RPBE ΔSCF on r2SCAN+rVV10 geometries run on Ir(111), with a quarter layer of O in fcc hollows (2×2), C atom (bonded to 3 H and C) of intact adsorbed (1,5-cyclooctadiene)(ethylcyclopentadienyl)iridium, coverage 0.98 per nm² (remark: not checked against measurements; the hole is probably overscreened in this small cell) finished: core-level C 1s binding-energy shift (relative to C bonded to 3 H and C in gaseous Ir(EtCp)(cod), after adding the adsorbate-free surface's work function) = 0.23 eV
HSE06 on r2SCAN geometries run on amorphous gallium zinc oxide with an atomic Ga:Zn ratio of 5:1, O atom (bonded to 2 Ga and 1 Zn; 2.49 Å from the defect) at an O vacancy (charge +2; the missing O was bonded to 3 Ga and 1 Zn; nearest metals Zn at 2.3 Å, Ga at 2.4 Å, Ga at 2.5 Å, Ga at 2.6 Å and Ga at 3.2 Å) (remark: such values missed their lab check; a learned potential made the glass; includes a lasting rearrangement of the glass) finished: quadrupole coupling C_Q of ¹⁷O = 5.25 MHz
ωB97M-V/C-PCM//B3LYP-D4 run on cleavage of the Si–N bond of the silicon nitride cluster model Si(NH2)2(OH)-NHSiH3 by H3PO4 in aqueous solution, 2 added explicit waters, c(etchant) = 1 mol/L, along the associative path (remark: this method missed its lab check) finished: Gibbs energy of the third intermediate relative to the separated reactants (adduct, 25 °C) = -38.5 kJ/mol, Gibbs energy of the fourth transition state relative to the separated reactants (Si-N breaks, 25 °C) = -25.9 kJ/mol, Gibbs energy of the product complex relative to the separated reactants (25 °C) = -45.5 kJ/mol
RPBE ΔSCF on r2SCAN+rVV10 geometries run on clean RuAl(110) slab, surface Al atom (bonded to 6 Ru and 3 Al, and to Ru of the adsorbate; 0.1 Å below the adsorbate-free surface's top heavy atom; one of 2 alike) beside intact adsorbed (2,4-dimethylpentadienyl)(ethylcyclopentadienyl)ruthenium, areal coverage of 1.00 per square nanometer (remark: its lab check passed, but had no case like this; partly dissociated, with a bond stretched by over 18%) finished: core-level Al 2p3/2 binding-energy shift (relative to the substrate's own line) = 0.12 eV
collision-limit rate theory on ωB97M-V//ωB97X-D3(BJ) run on the gas-phase ligand exchange Mo((CH3)3CN)2Cl2 + BH3 → MoH((CH3)3CN)2Cl + BH2Cl (remark: not checked against measurements; no saddle was found, and the real rate may be far lower; the pair may be trapped as a complex) finished: log10 of an upper bound on the rate constant in cm³ molecule⁻¹ s⁻¹ (100 °C, high-pressure limit) = -10.9, log10 of an upper bound on the rate constant in cm³ molecule⁻¹ s⁻¹ (200 °C, high-pressure limit) = -10.3, log10 of an upper bound on the rate constant in cm³ molecule⁻¹ s⁻¹ (300 °C, high-pressure limit) = -9.9, log10 of an upper bound on the rate constant in cm³ molecule⁻¹ s⁻¹ (400 °C, high-pressure limit) = -9.7
HSE06 on r2SCAN geometries run on cubic BAs (F-43m), O_As at the As core of the 30° Shockley partial dislocation, Burgers vector 1/6⟨112⟩, line along ⟨110⟩, glide plane (111), core structure: glide set, with its core atoms paired along the line, one defect per 13.5 Å of line (remark: the same calculation in r2SCAN missed its lab check in Si; an electronic state is unsure) finished: binding energy to the dislocation (positive if they attract, charge 0) = 2.02 eV
harmonic transition-state theory on RPBE//rev-vdW-DF2 run on reaction Co(iPr-amd)2* → Co(CH3CH(CH2)NC(CH3)NCH(CH3)CH3)(iPr-amd)* + H* on Co/Si-terminated CoSi(100) precovered with 20.5 Co per nm², 1.56 nm² cell, iPr-amd: N,N'-diisopropylacetamidinate (remark: may include the slab's own magnetism; may be too fast, as any rise to the separated fragments isn't counted; may be bound too weakly, as this method favours another spin) finished: log10 of the forward rate constant in s⁻¹ (200 °C) = 5.2, log10 of the forward rate constant in s⁻¹ (300 °C) = 6.5, log10 of the forward rate constant in s⁻¹ (400 °C) = 7.4, log10 of the reaction probability per collision from the gas (300 °C) = -11.5
LAK on r2SCAN geometries run on InAlP2 (P-4m2) with Te on 1.56% of the P sites (3.4×10²⁰ cm⁻³), ordered alloy, periodic array of neutral dopants, at the undoped r2SCAN lattice, no spin-orbit coupling (remark: the same calculation in HSE06 missed its lab check; the sampled k-points may miss some valleys) finished: optical effective mass (undoped host with as many electrons in jellium) = 0.453 m_e, unscreened plasma energy (undoped host with as many electrons in jellium) = 1.02 eV
r2SCAN+rVV10//rev-vdW-DF2 run on the reaction Al(C2H5)Br* → AlBr* + C2H5* on Al-terminated D023-ZrAl3(110) (remark: this method puts whole depositions too far uphill) finished: reaction energy (each species adsorbed separately) = 0.38 eV
RPBE//rev-vdW-DF2 run on the reaction Si2H6* → SiH3SiH2* + H* on Ru(10-15) precovered with 5.9 Si per nm², 1.35 nm² cell (remark: not checked against measurements; an adsorbate has partly split; an adsorbed state may be short-lived; it may split as it lands) finished: reaction energy (each species adsorbed separately) = -0.98 eV
r2SCAN+rVV10//rev-vdW-DF2 run on the reaction cyclo[CH(O)CHCH2CH2CHCH]* → chd* + O* on Rh(100), chd: 1,3-cyclohexadiene (remark: the same calculation in rev-vdW-DF2 missed its lab check) finished: activation barrier from the adsorbed reactant = 0.97 eV
r²SCAN run on melt-quenched amorphous InGaZnO4 (quench rate 3 K/ps), In atom (bonded to 6 O; 3.08 Å from the defect) at an O vacancy with one H 2.2 Å away (charge -1; as H on metal; the missing O was bonded to 1 In, 1 Ga and 2 Zn; the metals nearest to the vacant site are Ga at 1.7 Å, Zn at 1.8 Å, Zn at 2.3 Å, In at 2.4 Å and Zn at 2.9 Å) (remark: not checked against measurements; a learned potential made the glass; metals trap two of the electrons, and in HSE06 such forms are almost never as stable as charge +1; without the cell's charged background, about 0.2 eV higher per unit of positive charge; with the core hole its sign may differ) finished: initial-state In 1s binding-energy shift (relative to its element's mean in the defect-free film) = -0.19 eV, initial-state In 1s binding-energy shift (relative to the same atom without the defect) = 0.08 eV